Calculated properties

GeSb2S2Te2 in R3m, isolated sheet, 2-layer slab / r2SCAN+rVV10 (remark: doubtful: the k-points may have missed a band edge, or a crossing of bands) / conduction band minimum below the vacuum level: 3.74 eV
WHfSTe3, neutral V_W center in a sheet, 36-atom supercell, elemental reference states / PBEsol / energy of formation: 2.10 eV